Computed values

According to DFT (r2SCAN), Ba6MgZn5 (No. 65) has a Fermi-level density of states of 0.74 per eV per atom.
According to DFT (r2SCAN), BaPdPt2In4 (No. 166) has a real part of the relative permittivity at 633 nm of -9.1 and a dielectric loss factor ε″ at 633 nm wavelength of 11.
According to DFT (r2SCAN), TiMnRu2 (Fm-3m) has a nearest-neighbour Mn–Ru distance of 2.63 Å and a nearest-neighbour Ti–Ru distance of 2.63 Å.
At the DFT (r2SCAN) level, C14 Laves phase ErRe2 shows a modulus of elasticity in shear of 60.2 GPa, a Young's modulus of elasticity of 166 GPa, a Poisson's ratio of 0.38, a density of 16.4 g cm⁻³, an inverse volume compressibility of 222 GPa and an elastic anisotropy (universal index) of 0.39.
According to DFT (r2SCAN), Sr2NiSi3 (No. 69) has a volume-normalised absorption cross-section of a small spherical particle in water over 400–700 nm of 16 μm²/μm³ and a volume-normalised absorption cross-section of a small spherical particle in water over 700–1350 nm of 7.5 μm²/μm³.
According to r2SCAN+rVV10, BaSr2Pd (No. 63) has an E_f of -0.32 eV per atom.
At the DFT (r2SCAN) level, WMo6 (No. 139) shows a K_0 of 280 GPa.
According to r2SCAN+U, ScHfWO6 (No. 102) has an average QTAIM charge of Sc of 2.15 e, an average QTAIM charge of Hf of 2.75 e, an average QTAIM charge of W of 2.92 e and an average QTAIM charge of O of -1.30 e.
According to DFT (r2SCAN), IrAuSb4 (No. 14) has a Fermi-level density of states of 0.16 per eV per atom.
At the DFT (r2SCAN) level, Pd8Au2Se (No. 44) shows a Fermi-level density of states of 0.46 per eV per atom.
According to DFT (r2SCAN), La3Ni4Al4 (No. 217) has a plasma frequency ω_p of 2.46 eV, an RMS Fermi velocity of 2.93 ×10⁵ m/s, a product of electrical resistivity ρ and carrier mean free path λ of 26.2 ×10⁻¹⁶ Ω m² and a degree of transport spin polarisation of 48 %.
At the r2SCAN+rVV10 level, Y2Bi (No. 129) shows a mean atoms-in-molecules (AIM) basin volume for Y of 20.7 Å^3 and a mean atoms-in-molecules (AIM) basin volume for Bi of 44.6 Å^3.